Calculated properties

Compound; Symmetry; Functional; Result
SrPd₃CuAg; P6₃/mmc; MACE-MPA-0 (machine-learned potential); "G_Hill 40.67 GPa; Young's modulus (Voigt–Reuss–Hill average) 105.4 GPa; maximum phonon frequency at Γ (simulation cell) 235.5 1/cm; mixing energy relative to SrPd₃Cu₂ and SrPd₃Ag₂ in the P6/mmm structure 25.36 meV atom⁻¹; Hill-averaged Poisson ratio 0.295; polycrystalline P-wave velocity 4.106 km s⁻¹"
Cd₄SeS₃; Amm2; GGA-PBEsol; "G_Hill 16.89 GPa; Young's modulus (Voigt–Reuss–Hill average) 46.27 GPa; Hill-averaged Poisson ratio 0.369; polycrystalline P-wave velocity 4.016 km s⁻¹; isotropic aggregate VS 1.827 km s⁻¹; θD from the mean sound velocity 208.0 K"
FePt₄Ni₇; P1̄; MACE-MPA-0 (machine-learned potential); "G_Hill 84.05 GPa; Young's modulus (Voigt–Reuss–Hill average) 223.1 GPa; Hill-averaged Poisson ratio 0.327; polycrystalline P-wave velocity 4.913 km s⁻¹; isotropic aggregate VS 2.491 km s⁻¹; θD from the mean sound velocity 355.9 K"
ScAg₈; I4/mmm; PET-OMat-S (machine-learned potential); "G_Hill 20.95 GPa; Young's modulus (Voigt–Reuss–Hill average) 58.19 GPa; second-order elastic constant C11 120.6 GPa; second-order elastic constant C12 55.61 GPa; second-order elastic constant C13 83.15 GPa; second-order elastic constant C33 102.3 GPa"